Simulation summary

NbW5Mo2 (space group I4/mmm), Sc substituting for Nb, 1 in 4 by r²SCAN+rVV10 → density of states within about 0.4 eV of the Fermi level 0.417 states/eV per atom
tetragonal Ti2Pd3Ag (space group No. 123), neutral He in an interstitial position, 24-atom supercell by DFT-PBEsol → density of states within about 0.4 eV of the Fermi level 0.935 states/eV per atom
Ca2MnAlO5 (space group Cm), Sn substituting for Al, 1 in 4 by DFT-r2SCAN → density of states within about 0.4 eV of the Fermi level 0.037 states/eV per atom, spin polarisation near the Fermi level 93.72 %, net spin moment of the cell 17 μB, largest spin moment on one atom 3.627 μB
tetragonal CaNbIr2Al (space group No. 119) by DFT-PBEsol → density of states within about 0.4 eV of the Fermi level 0.719 states/eV per atom
AlB2-type tantalum diboride, substitutional Ce on the Ta site, 12.5% Ce doping by HSEsol+SOC → density of states within about 0.4 eV of the Fermi level 0.304 states/eV per atom
tetragonal Ti2Rh9Zn (space group No. 123), neutral vacant Rh site (site 3 of 4), 48-atom supercell by DFT-HSE06 → density of states within about 0.4 eV of the Fermi level 0.601 states/eV per atom
tetragonal TiTa4C4 (space group No. 87) by HISS+SOC → density of states within about 0.4 eV of the Fermi level 0.253 states/eV per atom
tetragonal Sr2TaO4 (space group No. 139), neutral interstitial Ta, 35-atom supercell by DFT-PBEsol (remark: doubtful: the average over energy may be far from the value at the Fermi level itself, and can even change the other way) → density of states within about 0.4 eV of the Fermi level 0.200 states/eV per atom
Mg4Pd3In (space group P4/mmm), neutral In-on-Pd antisite (site 1 of 3), 32-atom cell by rMS-RPBEl → density of states within about 0.4 eV of the Fermi level 0.319 states/eV per atom
orthorhombic CoNi3Cu2Al6 (space group No. 38) by DFT-HSE06 → density of states within about 0.4 eV of the Fermi level 0.256 states/eV per atom
tetragonal TiMo7 (space group No. 123), neutral vacant Mo site (site 4 of 4), 32-atom supercell by SG4 → density of states within about 0.4 eV of the Fermi level 0.691 states/eV per atom
SnTiNb2S8, neutral vacant Nb site (site 1 of 2) in a sheet, 36-atom supercell by TM → density of states within about 0.4 eV of the Fermi level 0.234 states/eV per atom
monoclinic Zr3Pd2Zn7 (space group No. 12) by vdW-DF2 → density of states within about 0.4 eV of the Fermi level 0.838 states/eV per atom
NbC (space group P63/mmc), Ta substituting for Nb (site 1 of 2), 1 in 24 by DFT-PBEsol → density of states within about 0.4 eV of the Fermi level 0.381 states/eV per atom
tetragonal Sr2FeAlO6 (space group No. 123) by DFT-PBEsol (remark: doubtful) → density of states within about 0.4 eV of the Fermi level 0.333 states/eV per atom, spin polarisation near the Fermi level -8.34 %
orthorhombic CdSn2S3 (space group No. 44), neutral vacant Cd site, 30-atom supercell by rVV10 → density of states within about 0.4 eV of the Fermi level 0.266 states/eV per atom
trigonal HfZrTa2Te8 (space group No. 164), neutral interstitial Te, 36-atom supercell by HSE06+D3(BJ) (remark: doubtful: the cells may differ in a second way, such as a distortion that only some of them made, so their differences needn't come from the stated change) → density of states within about 0.4 eV of the Fermi level 0.284 states/eV per atom
rhombohedral Pt6Ga8Ge (space group No. 148), substitutional Fe on the Pt site, 1 out of 12 by DFT (LDA) → density of states within about 0.4 eV of the Fermi level 0.260 states/eV per atom
tetragonal Pd9CuBi2 (space group No. 123) by DFT-HSE06 → density of states within about 0.4 eV of the Fermi level 0.435 states/eV per atom
trigonal RuNi2Al3 (space group No. 164), neutral vacant Ni site, 36-atom supercell by DFT (LDA) → density of states within about 0.4 eV of the Fermi level 0.470 states/eV per atom
monoclinic Mg2RhCoSb2 (space group No. 15), substitutional Fe on the Rh site, 1 out of 4 by BEEF-vdW → density of states within about 0.4 eV of the Fermi level 0.592 states/eV per atom, spin polarisation near the Fermi level -0.51 %, net spin moment of the cell 4.687 μB, largest spin moment on one atom 1.771 μB
tetragonal PdCuAl2 (space group No. 123), substitutional Co on the Cu site, 1 out of 8 by DFT-HSE06 → density of states within about 0.4 eV of the Fermi level 0.210 states/eV per atom
WFeCo2 (space group P4/mmm), Ti substituting for W, 1 in 8 by DFT-HSE06 → density of states within about 0.4 eV of the Fermi level 0.230 states/eV per atom
hexagonal Hf5CuSb3 (space group No. 193), substitutional Si on the Sb site, 1 out of 12 by DFT-r2SCAN → density of states within about 0.4 eV of the Fermi level 0.522 states/eV per atom